DFT results

| crystal | space group | method | atomic volume [Å^3/atom] |
|---|---|---|---|
| Li3MnF5 | P21 | PBE | 12 |